{"compound": "HfZrPd2Sn2", "space_group": "Pm", "method": "DFT-r2SCAN", "shortest Hf–Pd bond length [Å]": 2.73, "shortest Pd–Sn bond length [Å]": 2.73, "shortest Zr–Pd bond length [Å]": 2.75}
{"compound": "LaRuRhGa2 intermetallic", "space_group": "I-4m2", "method": "DFT-r2SCAN", "shortest Rh–Ga bond length [Å]": 2.47, "shortest Ru–Ga bond length [Å]": 2.47, "shortest La–Ru bond length [Å]": 3.27}
{"compound": "Na6ZnBr8 (sodium zinc bromide)", "space_group": "Fm-3m", "method": "r²SCAN+rVV10", "shortest Zn–Br bond length [Å]": 2.66, "shortest Na–Br bond length [Å]": 2.92}
{"compound": "Pb2Bi2NiTi3O12", "space_group": "P1", "method": "r²SCAN+U", "shortest Ti–O bond length [Å]": 1.74, "shortest Ni–O bond length [Å]": 1.98, "shortest Bi–O bond length [Å]": 2.15, "shortest Pb–O bond length [Å]": 2.41}
{"compound": "Ba2LaHfO6 (barium lanthanum hafnium oxide)", "space_group": "C2/m", "method": "DFT-r2SCAN", "shortest Hf–O bond length [Å]": 2.08, "shortest La–O bond length [Å]": 2.36, "shortest Ba–O bond length [Å]": 2.68}
{"compound": "Rb2HoYSe4", "space_group": "P2/m", "method": "r²SCAN+rVV10", "shortest Ho–Se bond length [Å]": 2.86, "shortest Y–Se bond length [Å]": 2.88, "shortest Rb–Se bond length [Å]": 3.39}
{"compound": "Pb2CdNpO6 (lead cadmium neptunium oxide)", "space_group": "P2_1/c", "method": "DFT-r2SCAN", "shortest Np–O bond length [Å]": 1.99, "shortest Cd–O bond length [Å]": 2.28, "shortest Pb–O bond length [Å]": 2.40}
{"compound": "Hf2Co2Al intermetallic", "space_group": "Immm", "method": "DFT-r2SCAN", "shortest Co–Co distance [Å]": 2.39, "shortest Co–Al bond length [Å]": 2.44, "shortest Hf–Co bond length [Å]": 2.62}